Computed values

3C-silicon carbide, carbon divacancy, 3C polytype, charge +1, spin 1/2, about Cs symmetry, nucleus: C with 4 Si at 1.87 to 1.90 Å, 1.87 Å from the atom with the most spin, mean of 2 alike, the higher in isotropic coupling's size of 2 such / r2SCAN on HSE06 geometries (remark: in a test radical the isotropic part was over 25% off the all-electron value) / ¹³C Fermi contact term a: 31.4 MHz / axial component b of the carbon-13 hyperfine tensor (A∥ = a + 2b): 5.89 MHz